DFT results

| Formula | Symmetry | System | Method | Remark | Result |
|---|---|---|---|---|---|
| gas-phase dissociative ionization e⁻ + tmeda → (CH3)2NCH2CH2 + NMe2⁺ (rearranged) + 2 e⁻ | - | parent molecule: tetramethylethylenediamine | PBE0-D3(BJ)//ωB97X-D3(BJ) | - | thermochemical threshold at 0 K 8.99 eV |
| Cl at the coincidence interface of Mo(110) with two sheets of graphene | - | one solute atom per 1.12 nm², matched at 16:22 surface cells, rotated by 6.2°, graphene strained by -0.1% and -2.6% | r2SCAN+rVV10 | not checked against measurements; an idealized interface, with no sites tried inside the graphene; a lower, rearranged form isn't counted | min E_seg vs. substitutional solute in bulk Mo (E_seg < 0: segregation favored) -3.56 eV |
| TS3 for Si–N cleavage in SiF3-NHSiF3 (Si3N4 cluster model) by OH⁻ in water | - | 3 further explicit waters, etchant at 1 mol/L, associative path; at this point: Si-N breaks and 2 H transfers | ωB97M-V/SMD//B3LYP-D4 | - | Si-N Wiberg bond order (bond to the leaving group) 0.45; q_IAO(central Si) 1.91 e; IAO partial charge of the leaving nitrogen atom -1.15 e |
| MoN | Pnma | La migration by the vacancy mechanism, on Mo's site, paired with a vacancy of Mo, axes b < c < a | PBEsol on r2SCAN geometries | not checked against measurements; the perfect host can distort, which makes this less sure; a structure wasn't relaxed in its final electronic state; activation energies built on it missed their lab check | E_m along [010] 3.64 eV; upper-bound migration barrier for diffusion in the (100) plane 4.07 eV; upper bound on the barrier to 3D long-range migration, E_m 4.20 eV; E_saddle,max (solute hops) − E_min (solute–vacancy pair) 0.22 eV |
| reaction Ru(Me-amd)2(CO)2* → Ru(Me-amd)2(CO)* + CO* on Ru(10-15) precovered with 5.9 Al per nm² | - | 1.69 nm² cell, Me-amd: N,N'-dimethylacetamidinate | r2SCAN+rVV10//rev-vdW-DF2 | the same calculation in rev-vdW-DF2 missed its lab check on clean surfaces' barriers; only an estimate, as no saddle converged; further bonds break past the saddle | forward activation barrier from the adsorbed reactant 0.42 eV; transition-state energy referenced to the vapour-phase reactant -4.29 eV |
| amorphous-phase Ga2O3 | - | one Ne atom, at one cell's lowest site, centred 2.45 Å from the nearest atom of the undisturbed glass, closest contact Ne to O 2.57 Å | r2SCAN on r2SCAN+rVV10 geometries | not checked against measurements; a learned potential made the glass | gas insertion energy E_ins (w.r.t. the free gas, negative for binding) 0.20 eV |
| α-quartz SiO2 | P3221 | C on O's site next to N on O's site, in its lowest form at each charge | r²SCAN | depends on the cell's size; not checked against measurements | relaxation volume in charge state 0 -13.1 Å3 |
| SiHCl3(ads) → SiHCl2(ads) + Cl(ads) on Si-terminated TaSi2(10-12), N(CH3)2-precovered at 3.9 nm⁻² | - | 1.53 nm² cell | harmonic transition-state theory on rev-vdW-DF2 | this method missed its lab check on clean surfaces' barriers; the layer rearranges into a higher form than its reference, and a lower one may exist; the barrier may be too low, as DFT didn't follow the whole path | log10 of the reverse rate constant in s⁻¹ at 300 °C, per site at unit coverages 3.4 |
| amorphous Ga-Zn oxide (Ga:Zn = 2:1) | - | Ga atom (bonded to 5 O at 1.87 to 1.98 Å), defect-free, quenched sample 7 | LAK on r2SCAN geometries | such values missed their lab check; a learned potential made the glass | ⁷¹Ga C_Q -6.9 MHz |
| Si vacancy containing 3 H atoms close to the interface between Si4O5N2 and the underlying Si(001) | - | 1.0 Å into the Si from interface 1 | HISS | one site in one model; one charge is only metastable; the same calculation in HSE06 missed its lab check | +2/+1 trap level above the silicon valence band edge -0.90 eV |
| the reaction 7 AlH3(N(CH3)3)(g) + 3 [CuCl]3(g) → Cu9Al4(s) + 3 AlCl3(g) + 7 N(CH3)3(g) + 21/2 H2(g) | - | - | ωB97M(2) with measured sublimation enthalpies and rev-vdW-DF2's formation energy of the solid | the same calculation in ωB97M-V missed its lab check | 298 K reaction enthalpy -9.85 eV |
| palladium silicide | P-62m | C interstitial, most stable site, C next to 2 Si and 3 Pd, C taken from diamond | r²SCAN | not checked against measurements | solution energy without ZPE correction 2.50 eV |